SiH2I2 adsorbed on Si-terminated IrSi(011) (axes b < a < c) precovered with 4.4 PF3 per nm², 1.57 nm² cell
functional: RPBE//rev-vdW-DF2
remark: the same calculation in rev-vdW-DF2 missed its lab check on clean surfaces; an adsorbed state may be short-lived; it may split as it lands; it binds differently on the clean surface
change in adsorption energy from the clean surface (positive if weaker): -0.05 eV

initially bare Ru(10-10), after adsorbing 26.2 H per nm², 0.92 nm² cell
functional: r2SCAN+rVV10
remark: r2SCAN+rVV10's magnetism here may be an artefact
mean Bader charge before the modification (surface Ru bonded to 2 H of the added atoms): -0.03 e
mean Bader charge after the modification (surface Ru bonded to 2 H of the added atoms): 0.15 e
mean length of the intact back bonds to Ru before the modification (surface Ru bonded to 2 H of the added atoms): 2.642 Å
mean length of the intact back bonds to Ru after the modification (surface Ru bonded to 2 H of the added atoms): 2.653 Å

surface step IrF$_{6}$* + B* → IrF$_{5}$* + BF* on an Ir(211) slab carrying 3.7 preadsorbed B atoms per nm², 1.09 nm² cell
functional: optB88-vdW//rev-vdW-DF2
remark: the same calculation in rev-vdW-DF2 missed its lab check on clean surfaces' barriers; the barrier may be too high, as the path starts above the reactants' lowest state
activation barrier from the separately adsorbed reactants: 0.54 eV

interstitial Sb in organosilicate glass (SiCOH), CH3/Si = 1/3, mean over cells' lowest sites
functional: DD-PBE0 on r2SCAN geometries
remark: not checked against measurements; the glass is a bond-switching model
transition level above valence band (+2/+1): 2.96 eV
transition level above valence band (+1/0): 4.85 eV
transition level above valence band (0/-1): 7.45 eV